Computed values

At the GGA-PBEsol level, oxygen-deficient monoclinic ZrO2 (P21/c) with Al at a cation fraction of 6.25%, compensating vacancies at 1.56% of the oxygen positions and plane-by-plane dopant filling of contiguous cation planes normal to the polar cell's b axis (supercell of Zr30Al2O63, σ_ij = 0 for all components) (remark: not checked against measurements) shows a mean high-frequency relative permittivity of 5.16.
At the r²SCAN level, t-Hf0.5Zr0.5O2:Al (P42/nmc) with 6.25% Al on the cation sublattice and 1.56% charge-compensating V_O on the O sublattice (in-plane cell vectors of the polar phase's (111) plane scaled by -1% biaxial strain, own orientation of lowest energy, one special quasi-random Hf15Zr15Al2O63 cell) (remark: not checked against measurements; the tetragonal cell is distorted, and is tetragonal only on average) shows a mean high-frequency relative permittivity of 4.76.
At the GGA-PBEsol level, the tetragonal polymorph of ZrO2 (P42/nmc) (in-plane lattice fixed to the polar phase's (111) plane at -1% biaxial strain, most stable orientation of this phase) (remark: not checked against measurements) shows a mean high-frequency relative permittivity of 5.58.
According to HSE, Hf0.5Zr0.5O2:Ce (12.5 cat%) in the monoclinic P21/c phase (relaxed lattice parameters and positions (zero stress), one Hf14Zr14Ce4O64 SQS, no configurational averaging) (remark: not checked against measurements) has a mean high-frequency relative permittivity of 4.51.
At the r2SCAN+rVV10 level, HfO2 (polar orthorhombic, No. 29) doped with Y and Ta on 12.5% and 12.5% of the cation sites respectively (relaxed lattice parameters and positions (zero stress), one Hf24Y4Ta4O64 SQS, no configurational averaging) (remark: not checked against measurements) shows a mean high-frequency relative permittivity of 4.78.
At the r²SCAN level, t-ZrO2:Y (P42/nmc) with 18.8% Y on the cation sublattice and 4.69% charge-compensating V_O on the O sublattice (relaxed lattice parameters and positions (zero stress), one Zr26Y6O61 SQS, no configurational averaging) (remark: the tetragonal cell is distorted, and is tetragonal only on average; nearer to cubic than to tetragonal) shows a mean high-frequency relative permittivity of 4.83.
According to r2SCAN+rVV10, P21/c HfO2 co-doped with 3.12% Nb on the cation sublattice and 1.56% N on the anion sublattice (relaxed lattice parameters and positions (zero stress), one Hf31NbO63N SQS, no configurational averaging) (remark: not checked against measurements) has a mean high-frequency relative permittivity of 4.69.
At the GGA-PBEsol level, tetragonal (P42/nmc) HfO2 with Er on 6.25% of the cation sites and compensating vacancies on 1.56% of the O sites (clamped to the polar phase's (001) plane at -2% biaxial strain, in its own lowest orientation, one quasi-random Hf30Er2O63 cell) (remark: not checked against measurements) shows a mean high-frequency relative permittivity of 5.15.
According to LDA, tetragonal ZrO2 (P42/nmc) whose cation sites are 3.12% Al and 3.12% Gd and whose O sites are 1.56% vacant for charge compensation (relaxed lattice parameters and positions (zero stress), one Zr30AlGdO63 SQS, no configurational averaging) (remark: not checked against measurements) has a mean high-frequency relative permittivity of 5.48.
At the LDA level, ZrO2:Fe (12.5 cat%) in the monoclinic P21/c phase with compensating V_O on 3.12% of sites (relaxed lattice parameters and positions (zero stress), one Zr28Fe4O62 SQS, no configurational averaging) (remark: not checked against measurements; the gap is narrow, which makes responses unsure) shows a mean high-frequency relative permittivity of 5.65.
At the r²SCAN level, gadolinium- and fluorine-doped tetragonal Hf0.5Zr0.5O2 (space group P42/nmc) with Gd on 3.12% of the cation sites and F on 1.56% of the anion sites (relaxed lattice parameters and positions (zero stress), one Zr16Hf15GdO63F SQS, no configurational averaging) (remark: not checked against measurements) shows a mean high-frequency relative permittivity of 4.85.
At the HSE level, C-doped polar orthorhombic Hf0.5Zr0.5O2 (Pca2₁) with C on 6.25% of cation sites (relaxed lattice parameters and positions (zero stress), one Hf15Zr15C2O64 SQS, no configurational averaging) (remark: not checked against measurements) shows a mean high-frequency relative permittivity of 4.41.
According to LDA, tetragonal (P42/nmc) HfO2 with Zr on 50% of the cation sites, with the dopants filling adjacent cation planes in turn, normal to the polar phase's c axis (stress-free, Hf16Zr16O64 cell) (remark: not checked against measurements) has a mean high-frequency relative permittivity of 5.41.
At the HSE level, ZrO2:Nd (18.8 cat%) in the monoclinic P21/c phase with compensating V_O on 4.69% of sites (relaxed lattice parameters and positions (zero stress), one Zr26Nd6O61 SQS, no configurational averaging) (remark: not checked against measurements) shows a mean high-frequency relative permittivity of 4.34.
According to LDA, tetragonal ZrO2 (P42/nmc) whose cation sites are 3.12% La and 3.12% Al and whose O sites are 1.56% vacant for charge compensation (relaxed lattice parameters and positions (zero stress), one Zr30LaAlO63 SQS, no configurational averaging) (remark: not checked against measurements) has a mean high-frequency relative permittivity of 5.50.
According to LDA, Pca2₁ HfO2 with 6.25% Ba on cation sites, compensated by vacancies on 3.12% of O sites (relaxed lattice parameters and positions (zero stress), one Hf30Ba2O62 SQS, no configurational averaging) (remark: not checked against measurements) has a mean high-frequency relative permittivity of 5.11.
At the r²SCAN level, ZrO2 (polar orthorhombic, No. 29) doped with In and Ta on 12.5% and 12.5% of the cation sites respectively (relaxed lattice parameters and positions (zero stress), one Zr24In4Ta4O64 SQS, no configurational averaging) (remark: not checked against measurements) shows a mean high-frequency relative permittivity of 5.04.
According to GGA-PBEsol, ZrO2:Ni (6.25 cat%) in the monoclinic P21/c phase with compensating V_O on 3.12% of sites (relaxed lattice parameters and positions (zero stress), one Zr30Ni2O62 SQS, no configurational averaging) (remark: not checked against measurements) has a mean high-frequency relative permittivity of 5.35.
At the HSE level, Pca2₁ Hf0.5Zr0.5O2 with 6.25% Dy on cation sites, compensated by vacancies on 1.56% of O sites (relaxed lattice parameters and positions (zero stress), one Hf15Zr15Dy2O63 SQS, no configurational averaging) (remark: not checked against measurements) shows a mean high-frequency relative permittivity of 4.49.
At the r2SCAN+rVV10 level, ZrO2:Yb (12.5 cat%) in the monoclinic P21/c phase with compensating V_O on 3.12% of sites (relaxed lattice parameters and positions (zero stress), one Zr28Yb4O62 SQS, no configurational averaging) (remark: not checked against measurements) shows a mean high-frequency relative permittivity of 4.72.
According to r2SCAN+rVV10, ZrO2:(Nb,N) in the polar Pca2₁ phase, 3.12% cation-site Nb and 1.56% anion-site N (relaxed lattice parameters and positions (zero stress), one Zr31NbO63N SQS, no configurational averaging) (remark: not checked against measurements) has a mean high-frequency relative permittivity of 5.16.
At the LDA level, tetragonal (P42/nmc) Hf0.5Zr0.5O2 with Sr on 6.25% of the cation sites and compensating vacancies on 3.12% of the O sites (clamped to the polar phase's (111) plane at 0% biaxial strain, in its own lowest orientation, one quasi-random Hf15Zr15Sr2O62 cell) (remark: not checked against measurements; the tetragonal cell is distorted, and is tetragonal only on average) shows a mean high-frequency relative permittivity of 5.23.
According to r²SCAN, polar orthorhombic (Pca21) ZrO2 with Y on 6.25% of the cation sites, Ge on 3.12% of the cation sites and compensating vacancies on 1.56% of the O sites (stress-free, one quasi-random Zr29Y2GeO63 cell) (remark: not checked against measurements) has a mean high-frequency relative permittivity of 4.91.
At the LDA level, P21/c Hf0.5Zr0.5O2 with 12.5% of the cations replaced by Y and 12.5% by Nb (relaxed lattice parameters and positions (zero stress), one Hf12Zr12Y4Nb4O64 SQS, no configurational averaging) (remark: not checked against measurements) shows a mean high-frequency relative permittivity of 5.29.